First-principles data

band alignment (HSE06, as a correction to r2SCAN+rVV10) predicts that the (0001) surface of KInCr2O8 (space group R-3) (atoms: as cut, against: CdTe) has a barrier height for electron injection from CdTe (HSE06) of 1.10 eV, a HSE06 valence band offset (hole barrier) from CdTe of 1.39 eV and a barrier height min(Φ_e, Φ_h) from CdTe at the HSE06 level of 1.10 eV.
band alignment (HSE06, as a correction to r2SCAN+rVV10) gives the (001) facet of Bi2O2Se (space group I4/mmm, #139) (against: CdTe) (remark: about 1.2 eV more on a face of like energy) a barrier height for electron injection from CdTe (HSE06) of -0.52 eV.